First-principles data

Within r2SCAN+rVV10, ZrPCl in P3m1 is found to have a hole effective mass (harmonic mean over directions) of 1.257 mₑ. Mg4GeSiO8 in P3m1 (+0.8% uniaxial deformation along [0001]) was studied in GGA-PBEsol, where its hole effective mass (harmonic mean over directions) equals 3.680 mₑ, its energy difference ΔE with respect to the unstrained lattice equals 0.593 meV per atom and its σ_uniaxial (tensile > 0) equals 2.403 GPa.